Simulation summary

[r2SCAN meta-GGA] Ru2B3 [P63/mmc, #194]: ρ_el-ph (T = 300 K, lowest-resistivity direction) = 4.34 μΩ·cm
[r2SCAN meta-GGA] Ti2InN [P63/mmc]: ρ_el-ph (T = 300 K, lowest-resistivity direction) = 32.76 μΩ·cm
[DFT (PBEsol)] Mn6Co6Ga3Ge [R3m]: ρ_el-ph (T = 300 K, lowest-resistivity direction) = 44.22 μΩ·cm
[r2SCAN meta-GGA] Rh3Zr2Li [P4/mmm, #123], spin-orbit: if heavy: ρ_el-ph (T = 300 K, lowest-resistivity direction) = 12.37 μΩ·cm, resistivity anisotropy ρ_max/ρ_min = 1.23, phonon contribution to the resistivity at 77 K from Ziman's formula with the r2SCAN functional and any spin-orbit coupling (SOC) correction = 2.40 μΩ·cm, relative increase in electron-phonon resistivity with temperature at 300 K in r²SCAN (spin-orbit correction included, if any) = 0.357 % per K, τ_Drude (300 K, r2SCAN, SOC-corrected where applicable) = 27.4 fs, ħω_p (r2SCAN, incl. any SOC correction) = 3.56 eV
[r2SCAN meta-GGA] Sn5Ni3Y2 [Cmc21, #36]: ρ_el-ph (T = 300 K, lowest-resistivity direction) = 59.06 μΩ·cm
[r2SCAN meta-GGA] TiP2 [Pnma]: ρ_el-ph (T = 300 K, lowest-resistivity direction) = 35.02 μΩ·cm
[r2SCAN meta-GGA] CaLaNi [Cmcm]: ρ_el-ph (T = 300 K, lowest-resistivity direction) = 43.78 μΩ·cm
[DFT (PBEsol)] PtHoSi [Pnma, #62]: ρ_el-ph (T = 300 K, lowest-resistivity direction) = 23.01 μΩ·cm, resistivity anisotropy ρ_max/ρ_min = 2.15, phonon contribution to the electrical resistivity at 77 K (Ziman formula) = 6.21 μΩ·cm, temperature coefficient of the phonon-limited resistivity at 300 K = 0.358 % per K, Drude transport lifetime τ_tr at T = 300 K = 8.6 fs, PBEsol plasma energy = 4.07 eV
[r2SCAN meta-GGA] Y2Ni3Si5 [Ibam]: ρ_el-ph (T = 300 K, lowest-resistivity direction) = 19.24 μΩ·cm
[r2SCAN meta-GGA] ZrScGe4 [Pmmn, #59], spin-orbit: if heavy: ρ_el-ph (T = 300 K, lowest-resistivity direction) = 18.09 μΩ·cm, resistivity anisotropy ρ_max/ρ_min = 3.45, phonon contribution to the resistivity at 77 K from Ziman's formula with the r2SCAN functional and any spin-orbit coupling (SOC) correction = 3.46 μΩ·cm, relative increase in electron-phonon resistivity with temperature at 300 K in r²SCAN (spin-orbit correction included, if any) = 0.368 % per K, τ_Drude (300 K, r2SCAN, SOC-corrected where applicable) = 11.6 fs, ħω_p (r2SCAN, incl. any SOC correction) = 4.11 eV
[r2SCAN meta-GGA] CaMgPd [Pnma]: ρ_el-ph (T = 300 K, lowest-resistivity direction) = 8.49 μΩ·cm
[DFT (PBEsol)] Y3Se2S2 [C2/m, #12]: ρ_el-ph (T = 300 K, lowest-resistivity direction) = 32.99 μΩ·cm, resistivity anisotropy ρ_max/ρ_min = 1.43, phonon contribution to the electrical resistivity at 77 K (Ziman formula) = 6.24 μΩ·cm, temperature coefficient of the phonon-limited resistivity at 300 K = 0.363 % per K, Drude transport lifetime τ_tr at T = 300 K = 11.3 fs, PBEsol plasma energy = 3.31 eV
[r2SCAN meta-GGA] Zn5Ca2Ge [Cmcm, #63]: ρ_el-ph (T = 300 K, lowest-resistivity direction) = 36.98 μΩ·cm
[r2SCAN meta-GGA] Hf5O2N5 [C2/m, #12]: ρ_el-ph (T = 300 K, lowest-resistivity direction) = 22.82 μΩ·cm
[r2SCAN meta-GGA] AlYC [Cmcm, #63]: ρ_el-ph (T = 300 K, lowest-resistivity direction) = 14.18 μΩ·cm
[r2SCAN meta-GGA] Mg2Ag [I4/mmm]: ρ_el-ph (T = 300 K, lowest-resistivity direction) = 4.47 μΩ·cm
[r2SCAN meta-GGA] NaCl-type lanthanum monoxide: ρ_el-ph (T = 300 K, lowest-resistivity direction) = 32.23 μΩ·cm
[r2SCAN meta-GGA] Zr2YN3 [I4/mmm, #139]: ρ_el-ph (T = 300 K, lowest-resistivity direction) = 21.14 μΩ·cm
[r2SCAN meta-GGA] Zr8ON2 [C2/m]: ρ_el-ph (T = 300 K, lowest-resistivity direction) = 56.89 μΩ·cm, resistivity anisotropy ρ_max/ρ_min = 1.51, phonon-limited resistivity at 77 K from the Ziman formula (r2SCAN) = 9.02 μΩ·cm, r2SCAN phonon-limited TCR at 300 K = 0.386 % per K, electron transport lifetime τ_tr at 300 K (Drude model, r2SCAN) = 12.1 fs, plasma energy ħω_p (r2SCAN) = 2.42 eV
[DFT (PBEsol)] Ti2Nb3B6 [Cmmm]: ρ_el-ph (T = 300 K, lowest-resistivity direction) = 7.74 μΩ·cm, resistivity anisotropy ρ_max/ρ_min = 2.17, phonon contribution to the electrical resistivity at 77 K (Ziman formula) = 0.57 μΩ·cm, temperature coefficient of the phonon-limited resistivity at 300 K = 0.489 % per K, Drude transport lifetime τ_tr at T = 300 K = 34.6 fs, PBEsol plasma energy = 3.54 eV
[r2SCAN meta-GGA] Hf2Nb2C3 [R-3m]: ρ_el-ph (T = 300 K, lowest-resistivity direction) = 18.96 μΩ·cm, resistivity anisotropy ρ_max/ρ_min = 1.18, phonon-limited resistivity at 77 K from the Ziman formula (r2SCAN) = 1.79 μΩ·cm, r2SCAN phonon-limited TCR at 300 K = 0.465 % per K, electron transport lifetime τ_tr at 300 K (Drude model, r2SCAN) = 15.7 fs, plasma energy ħω_p (r2SCAN) = 3.94 eV
[DFT (PBEsol)] Ni3Tb2Si5 [Ibam, #72]: ρ_el-ph (T = 300 K, lowest-resistivity direction) = 19.13 μΩ·cm, resistivity anisotropy ρ_max/ρ_min = 1.89, phonon contribution to the electrical resistivity at 77 K (Ziman formula) = 2.63 μΩ·cm, temperature coefficient of the phonon-limited resistivity at 300 K = 0.394 % per K, Drude transport lifetime τ_tr at T = 300 K = 21.1 fs, PBEsol plasma energy = 3.19 eV
[DFT (PBEsol)] Ga3Ti10As3 [P-62m, #189]: ρ_el-ph (T = 300 K, lowest-resistivity direction) = 41.75 μΩ·cm, resistivity anisotropy ρ_max/ρ_min = 2.39, phonon contribution to the electrical resistivity at 77 K (Ziman formula) = 8.69 μΩ·cm, temperature coefficient of the phonon-limited resistivity at 300 K = 0.378 % per K, Drude transport lifetime τ_tr at T = 300 K = 15.5 fs, PBEsol plasma energy = 2.15 eV
[DFT (PBEsol)] Cu3Au-type Ni3Mn: ρ_el-ph (T = 300 K, lowest-resistivity direction) = 5.82 μΩ·cm, average current spin polarisation with electron–phonon scattering alone = 62 %, absolute value of the average spin polarisation of the phonon-limited current = 62 %, largest phonon-limited transport spin polarisation along any direction = 62 %